Calculated properties

Task: estimate the rev-vdW-DF2//r2SCAN+rVV10 result for CF2 adsorbed on fluorinated monoclinic HfO2(-111), with 18.3 F per nm² (coverage 0.76 per nm², intact) (remark: not checked against measurements; the surface is metastable, as it has a lower form).
Answer: E_slab+ads − E_slab − E_ads,free -0.79 eV

Task: estimate the ωB97M-V//r2SCAN+rVV10 result for CF3COOH on hydroxylated α-quartz SiO2(0001) with 9.7 geminal (Q2) silanols per nm² (coverage 0.70 per nm², intact) (remark: the same calculation in r2SCAN+rVV10 missed its lab check).
Answer: E_slab+ads − E_slab − E_ads,free -0.58 eV

Q: What does ωB97M-V//r2SCAN+rVV10 give for XeF2 adsorbate on Si(110) with a complete Si–H termination layer (coverage 0.80 per nm², intact) (remark: not checked against measurements; at best metastable, as a reacted form is lower in r2SCAN+rVV10)?
A: The E_slab+ads − E_slab − E_ads,free is -0.25 eV.

Q: What does optB88-vdW//rev-vdW-DF2 give for Ru(cymene)(chd) adsorbed on Ru(0001) precovered with 0.6 cymene per nm² (1.59 nm² cell, chd: 1,3-cyclohexadiene, cymene: p-cymene) (remark: the same calculation in rev-vdW-DF2 missed its lab check on clean surfaces)?
A: The chemisorption or physisorption energy (negative if bound) is -1.52 eV and the coverage-induced change in adsorption energy from the clean surface (positive if weaker) is 0.24 eV.

Q: What does HSE06-D3//r2SCAN+rVV10 give for SiCl2/fluorinated α-Al2O3(0001) (15.3 bridging F nm⁻²) (coverage 0.73 per nm², intact) (remark: not checked against measurements)?
A: The E_slab+ads − E_slab − E_ads,free is -0.42 eV.

Q: What does optB88-vdW//rev-vdW-DF2 give for MoCl5 adsorbed on the Mo(110) surface precovered with 5.3 × 10^14 NH/cm² (1.12 nm² cell) (remark: the same calculation in rev-vdW-DF2 missed its lab check on clean surfaces; the layer rearranges into a higher form than its reference, and a lower one may exist; an adsorbed state may be short-lived; it may split as it lands)?
A: The chemisorption or physisorption energy (negative if bound) is -5.87 eV and the coverage-induced change in adsorption energy from the clean surface (positive if weaker) is 0.31 eV.